Computed values

formula & symmetry & functional & electron effective mass [electron masses] \\
\hline
ThCs2I4Br2 & C2/m, monoclinic & r²SCAN+rVV10 & 5.80 \\
cadmium iridium bromide CdIrBr6 & C2/m, monoclinic & r²SCAN+rVV10 & 8.10 \\
Ba8H2As4O & I4/mmm & r²SCAN+rVV10 & 0.32 \\
sodium indium tungsten fluoride NaIn2WF8 & C2/m, monoclinic & r²SCAN+U & 0.81 \\
elpasolite AlNaK2F6 & - & r2SCAN meta-GGA & 0.54 \\
Ca4Al6O16S & I-4, tetragonal & r2SCAN meta-GGA & 0.52 \\
SrSiF6 & Fm-3m, cubic & r2SCAN meta-GGA & 0.64 \\
Cu2In2SeS3 & C2 & r2SCAN meta-GGA & 0.09 \\
BaCuSb & I41md & r²SCAN+rVV10 & 0.17 \\
InSbSe & Cm & r²SCAN+rVV10 & 0.28 \\
EuPS3 & P2_1/c, monoclinic & r2SCAN meta-GGA & 1.20 \\
AlBa2SiP & P2_1/m, monoclinic & r²SCAN+rVV10 & 0.49 \\
C2H7N5O4 & P2_1/c, monoclinic & r²SCAN+rVV10 & 33.00 \\
MgCdPtO4 & Imma & r2SCAN meta-GGA & 0.48 \\
RbAg2Be2F7 & R32 & r2SCAN meta-GGA & 0.92 \\
NbSiO4 & I4_1/amd, tetragonal & r2SCAN meta-GGA & 3.00 \\